Calculations on NH2N* → NHN* + H* on Ru(10-15) with harmonic transition-state theory on RPBE//rev-vdW-DF2 yield a base-10 logarithm of the forward reaction rate constant in s⁻¹ at 200 °C of 6.8, a base-10 logarithm of the forward reaction rate constant in s⁻¹ at 300 °C of 7.9, a base-10 logarithm of the forward reaction rate constant in s⁻¹ at 400 °C of 8.7 and a log10 of the reverse rate coefficient in s⁻¹ per surface site at 300 °C, for unit coverages of the reacting species of -0.4.
With harmonic transition-state theory on optB88-vdW//rev-vdW-DF2, we obtain for the reaction Mo(CH2CHCH2)Cp(CO)* → Mo(CH2CHCH2)(CO)* + (Cp)* on Mo(110) (remark: the same calculation in rev-vdW-DF2 missed its lab check on barriers; DFT didn't follow the whole path) a base-10 logarithm of the forward reaction rate constant in s⁻¹ at 200 °C of 3.5, a base-10 logarithm of the forward reaction rate constant in s⁻¹ at 300 °C of 5.2, a base-10 logarithm of the forward reaction rate constant in s⁻¹ at 400 °C of 6.4 and a log10 of the reverse rate coefficient in s⁻¹ per surface site at 300 °C, for unit coverages of the reacting species of 1.6.
Calculations on the loss of one N atom from adsorbed CH3CN to the Al/Ni-terminated NiAl(110) surface, leaving CH3C* and N* with harmonic transition-state theory on RPBE//rev-vdW-DF2 yield a base-10 logarithm of the forward reaction rate constant in s⁻¹ at 200 °C of -3.7, a base-10 logarithm of the forward reaction rate constant in s⁻¹ at 300 °C of -0.9, a base-10 logarithm of the forward reaction rate constant in s⁻¹ at 400 °C of 1.1, a log10 of the reverse rate coefficient in s⁻¹ per surface site at 300 °C, for unit coverages of the reacting species of 1.5 and a log10 of the reactive uptake coefficient per gas-surface collision at T = 300 °C of -16.9.
With harmonic transition-state theory on optB88-vdW//rev-vdW-DF2, we obtain for the reaction H2* → 2 H* on Al/Sc-terminated Al3Sc(111) precovered with 13.8 N per nm² (1.16 nm² cell) (remark: the same calculation in rev-vdW-DF2 missed its lab check on clean surfaces' barriers; the surface itself rearranges; the layer rearranges into a lower form than its reference; counts from the reactant's rearranged layer; the layer is metastable) a base-10 logarithm of the forward reaction rate constant in s⁻¹ at 200 °C of 2.2, a base-10 logarithm of the forward reaction rate constant in s⁻¹ at 300 °C of 3.5, a base-10 logarithm of the forward reaction rate constant in s⁻¹ at 400 °C of 4.5 and a log10 of the reverse rate coefficient in s⁻¹ per surface site at 300 °C, for unit coverages of the reacting species of -6.8.
Calculations on the reaction W((CH3)3CN)(N(CH3)2)* → W((CH3)3CN)* + N(CH3)2* on W(110) with harmonic transition-state theory on RPBE//rev-vdW-DF2 yield a base-10 logarithm of the forward reaction rate constant in s⁻¹ at 200 °C of -0.3, a base-10 logarithm of the forward reaction rate constant in s⁻¹ at 300 °C of 2.1 and a base-10 logarithm of the forward reaction rate constant in s⁻¹ at 400 °C of 3.7.
With harmonic transition-state theory on r²SCAN+rVV10//rev-vdW-DF2, we obtain for CH3CHC(O)CHCHCHC* → CH3CHC(O)CCHCHC* + H* on Ir(111) (remark: the same calculation in rev-vdW-DF2 missed its lab check on barriers) a base-10 logarithm of the forward reaction rate constant in s⁻¹ at 200 °C of 5.1, a base-10 logarithm of the forward reaction rate constant in s⁻¹ at 300 °C of 6.6, a base-10 logarithm of the forward reaction rate constant in s⁻¹ at 400 °C of 7.6 and a log10 of the reverse rate coefficient in s⁻¹ per surface site at 300 °C, for unit coverages of the reacting species of 7.1.
With harmonic transition-state theory on rev-vdW-DF2, we obtain for the reaction TiI4* + AlH3* → AlH3I* + TiI3* on the Al-terminated Al3Ti(110) surface (remark: this method missed its lab check on barriers; no saddle was found on the path) a log10 of the forward rate coefficient in s⁻¹ per surface site at 200 °C, for unit coverages of the reactants of 7.9, a log10 of the forward rate coefficient in s⁻¹ per surface site at 300 °C, for unit coverages of the reactants of 9.0, a log10 of the forward rate coefficient in s⁻¹ per surface site at 400 °C, for unit coverages of the reactants of 9.8 and a log10 of the reverse rate coefficient in s⁻¹ per surface site at 300 °C, for unit coverages of the reacting species of 7.4.
Calculations on the formation of Al(N(CH3)2)Cl* and Cl* from Al(N(CH3)2)Cl2* on the RuAl(100) surface terminated by aluminum with harmonic transition-state theory on RPBE//rev-vdW-DF2 yield a base-10 logarithm of the forward reaction rate constant in s⁻¹ at 200 °C of 9.0, a base-10 logarithm of the forward reaction rate constant in s⁻¹ at 300 °C of 9.8, a base-10 logarithm of the forward reaction rate constant in s⁻¹ at 400 °C of 10.3, a log10 of the reverse rate coefficient in s⁻¹ per surface site at 300 °C, for unit coverages of the reacting species of 11.3 and a log10 of the reactive uptake coefficient per gas-surface collision at T = 300 °C of 0.0.